Calculated properties

r2SCAN+U run on Ba2MnO24Sr6Ti7 [Cmm2] finished: hole eff. mass (a direction) = 1.8 m_e, hole effective mass along [010] = 1.8 m_e, c-axis hole effective mass = 2.3 m_e
r2SCAN+rVV10 run on lithium thallium tin bromide (LiTl2SnBr5) [Cmc21] finished: hole eff. mass (a direction) = 0.92 m_e, hole effective mass along [010] = 0.97 m_e, c-axis hole effective mass = 1.7 m_e
r2SCAN+U run on F19Fe10O [Amm2] finished: hole eff. mass (a direction) = 9.0 m_e
r²SCAN run on lithium lanthanum rhenium oxide (LiLa2ReO6) [P21/c] finished: hole effective mass at 22° from the a* axis = 7.2 m_e, hole effective mass along [010] = 13 m_e
r2SCAN+rVV10 run on C5H6F6O2 [P1] finished: mh at 12° to the (001) plane normal = 12 m_e, hole eff. mass (a direction) = 43 m_e
r2SCAN+rVV10 run on F2O3Os [P21/c] finished: hole effective mass along [010] = 7.1 m_e, hole mass 17° off [10−1] = 8.7 m_e, hole mass 26° off [101] = 16 m_e
r2SCAN+U run on tavorite-type CoFLiO4S finished: hole effective mass mh* at 3° from [001] = 3.4 m_e, hole mass 25° off [110] = 8.4 m_e
r²SCAN run on AsO4Zr [Cm] finished: mh at 14° to the (001) plane normal = 2.6 m_e, hole effective mass along [010] = 4.1 m_e, valence-band hole effective mass at an angle of 14° to a = 7.2 m_e
r²SCAN run on cadmium uranium oxide (Cd2UO5) [C2/c] finished: hole effective mass along [010] = 1.6 m_e, valence-band hole effective mass at an angle of 8° to a = 3.3 m_e, mh at 8° to the (001) plane normal = 10 m_e
r²SCAN run on B2BaO6Zn2 [P212121] finished: hole eff. mass (a direction) = 9.3 m_e, c-axis hole effective mass = 27 m_e, hole effective mass along [010] = 39 m_e
r²SCAN run on BiPaMoO6 [P-31c] finished: hole effective mass in the ab plane = 14 m_e, c-axis hole effective mass = 17 m_e
r²SCAN run on magnesium aluminum molybdenum sulfide (Mg2Al3MoS8) [R-3m] finished: hole effective mass in the ab plane = 9.4 m_e, c-axis hole effective mass = 9.9 m_e
r2SCAN+U run on LiMn2(PO4)2·2H2O [P1] finished: hole effective mass mh* at 16° from [001] = 22 m_e, hole mass 13° off [1−10] = 44 m_e
r2SCAN+rVV10 run on barium strontium magnesium sulfide (BaSrMgS3) [Pnma] finished: c-axis hole effective mass = 0.80 m_e, hole eff. mass (a direction) = 1.7 m_e, hole effective mass along [010] = 6.2 m_e
r2SCAN+rVV10 run on rubidium lanthanum actinium sulfide (Rb4LaAc3S8) [R-3m] finished: hole effective mass in the ab plane = 2.0 m_e, c-axis hole effective mass = 5.1 m_e
r²SCAN run on sodium titanium sulfide (Na2TiS3) [C2/m] finished: hole eff. mass (a direction) = 0.37 m_e, hole effective mass along [010] = 0.89 m_e, effective mass of holes along c* = 6.8 m_e